Computed values

| Formula | Space group | System | Theory | Harmonic mean of the directional hole effective masses [m₀] |
|---|---|---|---|---|
| BeHgSiGeAs4 | P2 | m/n superlattice, m = 2, n = 2 | r²SCAN | 0.149 |
| RhSbS | P213 | - | r²SCAN | 0.417 |